Within DFT (r2SCAN), gamma-zirconium monohydride is found to have a formation energy from the elements of -0.49 eV atom⁻¹.
Within DFT (r2SCAN), LuZrHgGa2 [No. 26] is found to have a modulus of rigidity of 54 GPa and a Young's modulus of elasticity of 136 GPa.
FeCl2F [No. 9] was studied in r²SCAN+U+rVV10, where its formation energy from the elements equals -1.45 eV atom⁻¹.
Within DFT (r2SCAN), Na4Al3Si3O12(O2) [No. 1] is found to have a calculated E_gap of 1.30 eV.
Within DFT (r2SCAN), EuH2B2O3 [No. 185] is found to have a formation energy from the elements of -2.02 eV atom⁻¹.
Within r²SCAN+rVV10, SrPdF4 [I4/mcm] is found to have a net spin moment of 0.00 μB/atom.
Within DFT (r2SCAN), SrNi2Sb2 [No. 139] is found to have an average volume per atom of 21.3 A^3/atom.
VI2 [P-3m1] was studied in PBE+D3, where its largest local moment equals 2.50 Bohr magnetons, its magnetisation μ_0M equals 0.00 T and its energetic preference for ferromagnetism over the lowest-lying alternative ordering equals -38 meV per magnetic atom.
Within r²SCAN+rVV10, CoCN2 (cobalt cyanamide) [No. 194] is found to have a ρ of 4.09 g cm⁻³, an energy above the lowest-energy combination of other phases of 91 meV/atom and an atomization energy per atom of 5.51 eV atom⁻¹.
Hf2Co11 [No. 2] was studied in DFT (r2SCAN), where its largest local moment equals 1.97 Bohr magnetons, its magnetisation μ_0M equals 1.26 T, its magnitude of the spin polarisation of the Fermi-level density of states equals 51 % and its energetic preference for ferromagnetism over the lowest-lying alternative ordering equals 57 meV per magnetic atom.
VCo4Be5 [No. 123] was studied in DFT (r2SCAN), where its K_0 equals 195 GPa.
Ti2CO [No. 141] was studied in DFT (r2SCAN), where its formation energy from the elements equals -1.93 eV atom⁻¹.
Within r²SCAN+rVV10, Sr3Al2As4 [No. 15] is found to have an average volume per atom of 26.6 A^3/atom.
Within DFT (r2SCAN), YPaO4 [No. 166] is found to have a ρ of 8.18 g cm⁻³ and an atomization energy per atom of 7.66 eV atom⁻¹.
K3OsO6 [P21] was studied in DFT (r2SCAN) (remark: the magnetic order is undecided), where its largest local moment equals 0.71 Bohr magnetons, its magnetisation μ_0M equals 0.07 T and its energetic preference for ferromagnetism over the lowest-lying alternative ordering equals 0.0 meV per magnetic atom.
Within DFT (r2SCAN), Ho5Tl3 [No. 140] (remark: 4f moments left out) is found to have a net spin moment of 0.14 μB/atom.